First-principles data

PBEsol ΔSCF on r²SCAN+rVV10 geometries predicts that a surface Ru atom (bonded to 9 Ru, and to N of the adsorbate; 0.1 Å above the adsorbate-free surface's top heavy atom) beside intact adsorbed trimethyl(pyrrolidino)silane on bare Ru(0001) (coverage 0.99 per nm²) (remark: its lab check passed, but had no case like this) has a Ru 3d5/2 BE (vs. EF, one-point calibration to experiment) of 279.78 eV and a ruthenium 3d5/2 core-electron binding energy shift (ΔCEBE) from the same level in the substrate of -0.21 eV.